Computed values

Within r2SCAN with HSE06 band edges, C on O's site in cotunnite HfO2 (space group Pnma) (site 4c at 0.48 0.25 0.84) is found to have a no. of unpaired e⁻ (charge 0) of 0.00. W on Ta's site in ZnTa2O6 (space group P42/mnm) was studied in r2SCAN with HSE06 band edges, where its no. of unpaired e⁻ (charge -3) equals 2. Within r2SCAN with HSE06 band edges, v$_{O}$ in SrMoO$_4$ (space group P2$_1$/c) (4e site (0.12, 0.65, 0.61)) is found to have a no. of unpaired e⁻ (charge -2) of 2. W$_{Nb}$ in tetragonal DyNbO$_4$ was studied in r2SCAN with HSE06 band edges, where its no. of unpaired e⁻ (charge -1) equals 2. Within r2SCAN with HSE06 band edges, v$_{Pb}$ in PbAs$_2$O$_6$ (space group P$\bar{3}$1m) is found to have a no. of unpaired e⁻ (charge -1) of 1 and a no. of unpaired e⁻ (charge -2) of 0.00. As$_{i}$ in Na$_3$AsS$_3$ (space group P2$_1$3) was studied in r2SCAN with HSE06 band edges (remark: further charges may be stable), where its no. of unpaired e⁻ (charge +3) equals 0.00. V$_{Al}$ in GaAl$_2$P$_3$ (space group Cc) (Wyckoff position 4a (0.5, 0.08, 0.5)) was studied in r2SCAN with HSE06 band edges (remark: further charges may be stable), where its no. of unpaired e⁻ (charge +3) equals 0.00, its no. of unpaired e⁻ (charge -1) equals 2, its no. of unpaired e⁻ (charge -2) equals 1 and its no. of unpaired e⁻ (charge -3) equals 0.00. Te$_{Sb}$ in Ba$_4$TiSb$_4$ (space group P4$_2$/nmc) was studied in r2SCAN+rVV10 with HSE06 band edges (remark: further charges may be stable), where its no. of unpaired e⁻ (charge -1) equals 2.